Calculated properties

Crystal & Symmetry & Case & Method & Remark & Defect formation energy [eV] \\
\hline
Mo₅Nb₇ & Cmmm, orthorhombic & neutral vacancy on the molybdenum sublattice (next to 4 Mo and 4 Nb), Mo-rich case, periodic cell with 24 atoms & r²SCAN & - & 3.70 \\
AuIr₂Te₄ & Fd3̄m, cubic & neutral vacancy on the tellurium sublattice, pure-element reservoirs, 56-atom supercell & PET-OMAD-S (machine-learned potential) & - & 2.79 \\
In6ReO12 & R-3 & neutral O vacancy (3-fold site), 38-atom cell, from the pure elements & MACE-MPA-0 (machine-learned potential) & - & 3.75 \\
In₃AuCa₃Ge₂ & P31m, trigonal & neutral boron interstitial, pure-element reservoirs, 27-atom supercell & r²SCAN & - & 3.04 \\
ordered In₀.₅Al₀.₅P & Pmm2, orthorhombic & neutral copper interstitial, pure-element reservoirs, 24-atom supercell & LDA & doubtful: it includes the strain energy of another functional's geometry & 1.55 \\
CuNi₄Ta & F4̄3m, cubic & neutral vacancy on the copper sublattice, pure-element reservoirs, 24-atom supercell & OFR2 & doubtful: it includes the strain energy of another functional's geometry & 1.80 \\
Zn₂BeMgTe₄ & P3m1, trigonal & neutral vacancy on the zinc sublattice (site 2 of 2), pure-element reservoirs, 32-atom supercell & r²SCAN & doubtful & 2.52 \\
La₆As₂P₃S & C2/m, monoclinic & neutral vacancy on the arsenic sublattice, pure-element reservoirs, 36-atom supercell & PET-OMAD-S (machine-learned potential) & - & 2.56 \\
Hf4SSe6Te & P3m1 & neutral Se vacancy (site 1 of 6), 36-atom cell, from the pure elements & rVV10 & - & 3.44 \\
ZnAgCr₄S₈ & I4̄m2, tetragonal & neutral zinc antisite on the chromium site, pure-element reservoirs, 28-atom supercell & GGA-PBEsol & - & 1.18 \\
CuCoRu₂ & P6̄m2, hexagonal & neutral cobalt antisite on the copper site, pure-element reservoirs, 36-atom supercell & GGA-PBEsol & - & 0.01 \\
Mo₃TiGe₇Si & Pm, monoclinic & neutral vacancy on the germanium sublattice (next to 2 Ge, 2 Mo and 2 Ti), pure-element reservoirs, 24-atom supercell & r²SCAN & - & 2.45 \\